- orthorhombic BaSr3O3 (Imm2, no. 44): DFT (r2SCAN) calculated bandgap energy 0.47 eV
- monoclinic C2N4O4Te3 (C2/c, no. 15), +2.4% strain along the [010] axis, no transverse cell relaxation: TM calculated bandgap energy 0.87 eV
- trigonal CdZnS2 (P3m1, no. 156), (0001)-plane biaxial strain: +2%, cell clamped out of plane: PET-OMAD-S+D3(BJ) (machine-learned potential) E_strained − E_unstrained 7.868 meV/atom, avg. in-plane stress (+ = tension) 2.833 GPa
- trigonal TlNiAlF6 (P312, no. 149), (0001)-plane biaxial strain: +1.2%: DFT (PBEsol) (remark: doubtful: two programs disagree under PBEsol) calculated bandgap energy 1.36 eV